NaNbO2 (#194) by HSE06 → computed energy band gap 2.27 eV
C2MgW (#194), without spin polarization by HSE06 → computed energy band gap 0.00 eV
Bi3NaS5 (#12) by DD-RSH-CAM with spin-orbit coupling → computed energy band gap 1.07 eV
Cs3KNa2Y2(O2)F10 (C2/c) by HSE06 → computed energy band gap 5.25 eV
N2TaY (#194) by HSE06 → computed energy band gap 0.00 eV
Cs2HgSnTe4 (#121) by HSE06 → computed energy band gap 1.44 eV
CuLi2Sb (#129) by HSE06 → computed energy band gap 0.81 eV
KP3 (#146) by HSE06 → computed energy band gap 2.75 eV
Pd2TiO6 (C2/m) by HSE06 → computed energy band gap 1.79 eV
Al4O8Si (#216) by DD-r2SCANH → computed energy band gap 6.69 eV [experiment: Al4O8Si (mullite, Pbam): band gap = 7.7 eV (single crystal, electron energy loss)]
CLaNO6 (#187) by HSE06 → computed energy band gap 4.16 eV
Ca4Sc3N5 (R-3m) by r2SCAN → computed energy band gap 0.00 eV